Within r2SCAN+D3(BJ), a neutral Ta antisite on the Hf site (next to 3 S and 3 Se) in Hf2TaS2Se4 in P3m1, No. 156 (36-atom simulation cell, with respect to the elemental phases) is found to have a formation energy of 2.2 eV.
Within PET-OMat-S (machine-learned potential), a neutral Cu monovacancy (site 2 of 2) in Cu3AlS4 in I-42m, No. 121 (40-atom simulation cell, with respect to the elemental phases) is found to have a formation energy of 1.7 eV.
Within GGA-PBEsol, the (110) facet of zinc-blende BeO (8.1 Å thick) is found to have an electron affinity of 1.5 eV. In experiments on BeO (P63mc), the electron affinity is 1.5 eV.
Within r²SCAN, a sheet of SnO2 in P-3m1 (2 layers) is found to have a calculated smallest direct gap of 3.348 eV. In experiments on bulk SnO2 (rutile, P42/mnm), the band gap is 3.7 eV.
Within r2SCAN+D3(BJ), the (10-10) facet of Mg3CuAl3Ge2 in P-62m, No. 189 (5.8 Å thick) is found to have a surface energy of 1.2 J/m².
MoRu3 in Cmcm, No. 63 was studied in r²SCAN, where its volume equals 14 Å³ per atom.
An In dopant on a Ti site (6-fold site) in Ti2Ni in Fd-3m, No. 227 (1 of 16 replaced) was studied in LDA (VWN), where its density of states within about 0.4 eV of the Fermi level equals 1.406 states/eV per atom.
Within DFT-LDA, a neutral Rh vacancy in RhPtNi2Ge2 in P4mm (24-atom cell, from the pure elements) (remark: doubtful: it includes the strain energy of another functional's geometry) is found to have a formation energy of 1.1 eV.
Within r²SCAN, the (010) surface of NiTi in Pnma (8.1 Å film) is found to have a surface energy of 2.4 J/m².
Within AM05, the (110) facet of PdAu2Sn2Sb2 in C2/m, No. 12 (7.9 Å thick) (remark: doubtful: it includes the strain energy of another functional's geometry) is found to have a surface energy of 0.7 J/m².
Within BLYP, perovskite LaInO3 is found to have a calculated widest gap near the Fermi level of 2.915 eV and a calculated gap between filled and empty levels of 2.915 eV.
Within r²SCAN, Y3Pt2Ni in P2_1/m, No. 11 is found to have a calculated band gap of 0.0 eV.
Within r²SCAN, EuRhSi3 in I4mm, No. 107 is found to have a density of states within about 0.2 eV of the Fermi level of 0.666 states/eV per atom, a spin polarisation near the Fermi level of 59.63 % and a largest spin moment on one atom of 6.367 μB.
HfZrSe2H4 in Pm, No. 6 was studied in GGA-PBEsol, where its volume equals 12 Å³ per atom.
Within HSE, an Al dopant on a Zn site (site 3 of 4) in Mg3Zn4Se7 in R3m, No. 160 (doped with 8.33% aluminum) (remark: doubtful: the k-mesh, or the interpolation on it, may be too coarse) is found to have a calculated widest gap near the Fermi level of 2.500 eV.
CdZn2O3 in Cc was studied in HSE, where its calculated widest gap near the Fermi level equals 1.725 eV and its calculated gap between filled and empty levels equals 1.725 eV.